Simulation summary

[r²SCAN] Sn1 Yb1 Zn1 (space group P6₃mc): nearest neighbours (Zn–Sn) = 2.75 Å, nearest neighbours (Yb–Zn) = 3.01 Å
[r²SCAN] Be2 Mg1 P2 (space group P3̄m1): nearest neighbours (Be–P) = 2.21 Å, nearest neighbours (Mg–P) = 2.68 Å
[r²SCAN] Ca2 O6 Pt1 Rh1 (space group C2/m): nearest neighbours (Rh–O) = 1.95 Å, nearest neighbours (Pt–O) = 2.00 Å, nearest neighbours (Ca–O) = 2.32 Å
[r²SCAN] Nb4 O15 Sr5 (space group P3̄m1): nearest neighbours (Nb–O) = 1.85 Å, nearest neighbours (Sr–O) = 2.54 Å
[r²SCAN] Cu2 La1 O2 Sc1 Se2 (space group P4mm): nearest neighbours (Sc–O) = 2.12 Å, nearest neighbours (La–O) = 2.38 Å, nearest neighbours (Cu–Se) = 2.46 Å
[r²SCAN] Er3 La1 S6 (space group P2₁/m): nearest neighbours (Er–S) = 2.63 Å, nearest neighbours (La–S) = 2.94 Å
[r²SCAN+rVV10] ordered Ba₀.₇₅Sr₀.₂₅S (space group Cmmm): nearest neighbours (Sr–S) = 3.09 Å, nearest neighbours (Ba–S) = 3.15 Å
[r²SCAN+U] Mn1 Nb1 O6 Ta1 (space group P4₂nm): nearest neighbours (Nb–O) = 1.98 Å, nearest neighbours (Ta–O) = 1.98 Å, nearest neighbours (Mn–O) = 2.13 Å
[r²SCAN] Cu1 Li2 Sb1 (space group F4̄3m): nearest neighbours (Cu–Sb) = 2.73 Å, nearest neighbours (Li–Li) = 2.73 Å
[r²SCAN] Ca3AsN (space group Pm-3m): nearest neighbours (Ca–N) = 2.37 Å, nearest neighbours (Ca–As) = 3.35 Å
[r²SCAN+U] NiGeF6 (space group R-3): nearest neighbours (Ge–F) = 1.80 Å, nearest neighbours (Ni–F) = 2.01 Å
[r²SCAN] Nb1 O8 Te2 Y1 (space group Cmce): nearest neighbours (Nb–O) = 1.80 Å, nearest neighbours (Te–O) = 1.86 Å, nearest neighbours (Y–O) = 2.32 Å